First-principles data

formula	space group	functional	volume [Å³ per atom]
ScGa$_2$AlO$_6$	R3, rhombohedral	PBEsol	9.9